Computed values

We ran rev-vdW-DF2 on ScB2C2 (I4/mcm) and found that its electronic DOS in a window of about ±0.2 eV centered on the Fermi energy is 0.222 states/eV per atom.

We ran r²SCAN on V3Rh2Pt (P4/mmm) (remark: doubtful) and found that its c-axis unscreened plasma energy is 5.692 eV.

When Cs2SF4Cl2 (I4/m) (on the lattice of Cs2SeF4Cl2) is calculated with r²SCAN, the softest optical mode frequency at q = 0 (negative if unstable) is 14.90 cm-1, the relative permittivity εr (electronic contribution, averaged over directions) is 2.379, the long-wavelength index of refraction (isotropic average) is 1.542 and the signed birefringence (nε − nω) is 0.202.

When SrSnS2 (Cm, #8) is calculated with vdW-DF, the heat of formation is -1.6 eV per atom.

We ran r²SCAN on YZrN2 (P4/mmm, #123) and found that its mean atomic volume is 13 Å3/atom.

When Mg2CdZnS4 (Amm2, #38) is calculated with HLE16, the hole conductivity effective mass (directional harmonic mean) is 0.909 m₀.

We ran M06 on KCuH2 (C2/m, #12) and found that its calculated Eg^dir is 3.561 eV.

We ran r²SCAN on HfZrMo2 (Fm-3m) and found that its average vF is 4.430 10⁵ m/s, its unscreened plasma energy averaged over polarisation directions is 8.225 eV and its product of resistivity and electron mean free path, averaged over directions is 4.051 10⁻¹⁶ Ω m².